Calculated properties

Calculations on neutral Ti on the Zn site (TiZn) in tetragonal TiRh5Zn2 [I4/mmm] (32-atom supercell, referenced to the pure elements) with DFT-PBEsol yield a formation energy E_f of -1.1 eV.